According to r²SCAN+rVV10 with HSE06 band edges, the BaBr₂(001) (Pnma)/CuGaS₂(101) (I-42d) heterojunction has a valence band offset ΔEv (positive if lower in CuGaS₂) of -1.60 eV and a conduction band offset ΔEc (positive if lower in CuGaS₂) of 1.41 eV. At the r²SCAN+rVV10 with HSE06 band edges level, the NaCl(100) (Fm-3m)/Ca₃WO₆(001) (P2₁/c) heterojunction shows a valence band offset ΔEv (positive if lower in Ca₃WO₆) of -0.901 eV and a conduction band offset ΔEc (positive if lower in Ca₃WO₆) of 1.17 eV. At the r²SCAN+rVV10 with HSE06 band edges level, P-6c2 BaTiSi3O9(11-20) on I4/m Ba2CaWO6(101) shows a valence band offset ΔEv (positive if lower in Ba₂CaWO₆) of -1.70 eV and a conduction band offset ΔEc (positive if lower in Ba₂CaWO₆) of -0.877 eV. At the r²SCAN+rVV10 with HSE06 band edges level, the BN(0001) (P6₃/mmc)/HfZrO₄(101) (P-1) [baddeleyite (-101)] heterojunction shows a valence band offset ΔEv (positive if lower in HfZrO₄) of 1.10 eV and a conduction band offset ΔEc (positive if lower in HfZrO₄) of 1.25 eV. According to r²SCAN+rVV10 with HSE06 band edges, the GeO₂(01-11) (P3₁21)/Lu₂O₃(100) (Ia-3) heterojunction, coincidence cell 2 has a valence band offset ΔEv (positive if lower in Lu₂O₃) of -2.50 eV and a conduction band offset ΔEc (positive if lower in Lu₂O₃) of -2.78 eV. At the r²SCAN+rVV10 with HSE06 band edges level, the HfO₂(100) (P4₂/nmc)/AlN(11-20) (P6₃mc) heterojunction shows a valence band offset ΔEv (positive if lower in AlN) of -1.63 eV and a conduction band offset ΔEc (positive if lower in AlN) of -0.973 eV. According to r²SCAN+rVV10 with HSE06 band edges, the YCuS₂(100) (Pnma)/TiO₂(110) (P4₂/mnm) heterojunction has a valence band offset ΔEv (positive if lower in TiO₂) of 2.14 eV and a conduction band offset ΔEc (positive if lower in TiO₂) of 1.42 eV. At the r²SCAN+rVV10 with HSE06 band edges level, the NbBO₄(110) (I4₁/amd)/TiO₂(101) (P4₂/mnm) heterojunction shows a valence band offset ΔEv (positive if lower in TiO₂) of -0.345 eV and a conduction band offset ΔEc (positive if lower in TiO₂) of 0.583 eV.